Computed values

r2SCAN+U predicts that NaBaWMoO6 (F-43m) has a bulk modulus of 169 GPa.
r2SCAN+rVV10 predicts that PdS2O7(1 1 0) (Cmcm) has an E_surf of 0.17 J/m2.
DFT-HSE06 gives La4Tc3O12 (lanthanum technetium oxide) (R-3) an E_f of -2.69 eV atom⁻¹.
DFT-r2SCAN gives In2SiO3 (P1) (no spin) a density ρ of 4.97 g/cm³, a cohesive energy of the solid of 4.97 eV atom⁻¹ and a N(EF) of 0.099 per eV per atom.
r2SCAN+rVV10 predicts that FeNi2Bi intermetallic (Amm2) (remark: the magnetic order is undecided) has a max. atomic moment of 3.14 μB, a saturation magnetization of 0.72 T, an abs((N_↑ − N_↓)/(N_↑ + N_↓)) at EF of 32 % and an energy of the lowest non-ferromagnetic order relative to the ferromagnetic state of 0.0 meV per magnetic atom.
DFT-r2SCAN gives Ag2Zn2SiO5 (P63) an E_f of -1.56 eV atom⁻¹.
r2SCAN+rVV10 gives SbAsSe4 (P1) a net spin moment of 0.00 μB per atom.
DFT-r2SCAN gives La3B2 (lanthanum boride) (P21/m) a max. atomic moment of 0.06 μB, a saturation magnetization of 0.00 T and an abs((N_↑ − N_↓)/(N_↑ + N_↓)) at EF of 0.00 %.
DFT-r2SCAN predicts that a (11-23) slab of Nb3Mn3ZnSi2 (niobium manganese zinc silicide) (P-62c) has an E_surf of 2.38 J/m2.
In experiments on Pd3Si (Fe3C type, Pnma), the density is 10.12 g/cm³. DFT-r2SCAN gives Pd3Si (palladium silicide) (I4/mcm) a density ρ of 10.09 g/cm³, an energy relative to competing phases of 83 meV atom⁻¹, a cohesive energy of the solid of 4.77 eV atom⁻¹ and a N(EF) of 0.16 per eV per atom.
DFT-r2SCAN gives AlPO4 (I41/amd) a net spin moment of 0.00 μB per atom.
r2SCAN+rVV10 predicts that BiGeRuO7 (Cc) has a density ρ of 7.50 g/cm³, an energy relative to competing phases of 153 meV atom⁻¹ and a cohesive energy of the solid of 4.50 eV atom⁻¹.